{"formula": "amorphous InGaZnO₄ cooled from the melt at 270 K/ps", "case": "O atom (bonded to 2 In, 1 Ga and 1 Zn; to 1 In, 1 Ga and 2 Zn without the defect; 3.54 Å from the defect) at an O vacancy (charge +2; the missing O was bonded to 2 In and 2 Zn; nearest metals In at 2.2 Å, In at 2.4 Å, Zn at 2.7 Å, Zn at 2.9 Å and Zn at 3.1 Å)", "xc": "LAK on r²SCAN geometries", "remark": "such values missed their lab check; a learned potential made the glass", "NQCC C_Q for ¹⁷O [MHz]": -1.95}